Simulation summary

[PBE0] Ba3SSe2 (space group P-3m1), on the lattice of Pb3SSe2: calculated E_g (direct) = 3.001 eV
[HSE06 hybrid DFT] GeSi2 (space group P2/m): calculated E_g (direct) = 1.169 eV